DFT results

[SevenNet-l3i5 (machine-learned potential)] CdZn₄Se₄Te in R3m, rhombohedral, +0.8% biaxial strain in the (11-20) plane: strain energy Es = 0.896 meV per atom, average in-plane normal stress (+ tensile, − compressive) = 0.692 GPa
[SCAN+rVV10] RbKBaSrI₆ in R3, rhombohedral: conduction-band effective mass = 0.36 m_0
[PBEsol] PtB in I4/mmm: DOS within ~0.2 eV of EF = 0.093 states/eV per atom, isotropically averaged Drude plasma energy = 3.495 eV, Drude ħω_p (ab-plane component) = 3.880 eV, free-carrier plasma energy in the c direction = 2.557 eV, mean ρ0 × λ over crystal directions = 36.18 10⁻¹⁶ Ω m², basal-plane resistivity scaling figure of merit (ρ0λ) = 30.89 10⁻¹⁶ Ω m²
[TM] WV₃C₄ in Amm2, orthorhombic (remark: doubtful: the cell isn't fully relaxed): atomic volume = 11.7 Å³ per atom